fluorite-type cobalt disilicide, Re–vacancy pair moving on the Co sublattice, path: the lowest for long-range travel; PBEsol (remark: not checked against measurements); migration barrier at a hydrostatic volumetric strain of -1.5%: 2.438 eV; migration barrier at a hydrostatic volumetric strain of +1.5%: 2.294 eV; diffusion barrier with -2% equibiaxial strain applied in the (001) plane (most favourable orientation): 2.345 eV; diffusion barrier with +2% equibiaxial strain applied in the (001) plane (most favourable orientation): 2.271 eV; Em under [100] uniaxial stress at -1% strain (most favourable orientation): 2.352 eV; Em under [100] uniaxial stress at +1% strain (most favourable orientation): 2.315 eV
molybdenum (Mo), migration of the F interstitial, path: the lowest for long-range travel; PBEsol (remark: this method missed its lab check); migration barrier at a hydrostatic volumetric strain of -1.5%: 0.243 eV; migration barrier at a hydrostatic volumetric strain of +1.5%: 0.240 eV; diffusion barrier with -2% equibiaxial strain applied in the (110) plane (most favourable orientation): 0.202 eV; diffusion barrier with +2% equibiaxial strain applied in the (110) plane (most favourable orientation): 0.059 eV; Em under [100] uniaxial stress at -1% strain (most favourable orientation): 0.214 eV; Em under [100] uniaxial stress at +1% strain (most favourable orientation): 0.187 eV